Within PBEsol, PbRbSbBr₂Cl₄ (space group C2, monoclinic) is found to have a frequency of the highest optical mode at Γ in the computed cell of 228.7 1/cm and an alloy formation enthalpy from the P312 parent compounds RbPbSbCl₆ and RbPbSbBr₆ of -1.036 meV per atom. FeLiCl₆ (space group P-1, triclinic) (at the lattice parameters of LiRuCl₆) was studied in PET-OMat-S (machine-learned potential), where its frequency of the highest optical mode at Γ in the computed cell equals 316.9 1/cm. LaSrF₅ (space group C2/c, monoclinic) was studied in PBEsol, where its frequency of the highest optical mode at Γ in the computed cell equals 423.7 1/cm. Within PBEsol, TaKO₃ (space group R-3, rhombohedral) is found to have a frequency of the highest optical mode at Γ in the computed cell of 775.6 1/cm. Within r2SCAN, In₃TlK₂Br₆ (space group C2, monoclinic) is found to have a frequency of the highest optical mode at Γ in the computed cell of 126.8 1/cm and an alloy formation enthalpy from the Immm parent compounds KTl₂Br₃ and KIn₂Br₃ of 0.054 meV per atom. ZnCd3SeS2Te (space group Cm) was studied in PBEsol, where its frequency of the highest optical mode at Γ in the computed cell equals 271.7 1/cm and its alloy formation enthalpy from the Cm parent compounds Zn₄SeS₂Te and Cd₄SeS₂Te equals 24.98 meV per atom. AuKCsP (space group P2₁/m, monoclinic) was studied in r2SCAN, where its frequency of the highest optical mode at Γ in the computed cell equals 306.4 1/cm. Within PET-OMat-S+D3(BJ) (machine-learned potential), PtCs₂STe (space group Imm2, orthorhombic) is found to have a frequency of the highest optical mode at Γ in the computed cell of 293.7 1/cm.